r2SCAN gives Co5B2 (Cmmm) (remark: doubtful: it relaxed to a cell whose proportions differ from the given one's by over 8%) an atomic volume of 9.2 Å³ per atom. r2SCAN gives LuAgS2 (I41md) (P = 3 GPa) an atomic volume of 20.2 Å³ per atom. LDA predicts that ScTaZn4 (P63mc) (remark: doubtful: it includes the strain energy of another functional's geometry) has an E_f of -0.13 eV atom⁻¹. mBJ gives Au2MoO4 (Fd-3m) a calculated minimum direct band gap of 1.696 eV. r2SCAN predicts that TaMoRuCo4Rh (Amm2) (+1.5% uniaxial strain along [100]) has an a-axis length of 4.241 angstrom, a b-axis length of 5.232 angstrom, a lattice parameter c of 9.006 angstrom, a density of 11.91 g/cm^3, a mean NN distance of 2.524 angstrom and a shortest Mo–neighbor distance in the first coordination shell of 2.534 angstrom. PBEsol gives CrPt5 (Cmmm) an atomic volume of 14.6 Å³ per atom. r2SCAN gives Mg4LaGe3 (P4/mmm) a mean density of states in a window of roughly ±0.2 eV centred on E_F of 0.326 states/eV per atom, a Hill shear modulus of 34.61 GPa, an isotropic Young's modulus in the Voigt–Reuss–Hill (VRH) scheme of 87.27 GPa, a single-crystal elastic constant C11 of 124.2 GPa, a single-crystal elastic constant C12 of 22.12 GPa and a single-crystal elastic constant C13 of 38.61 GPa. PBEsol predicts that Ga4Al3Sb2As5 (R3m) has an atomic volume of 24.5 Å³ per atom.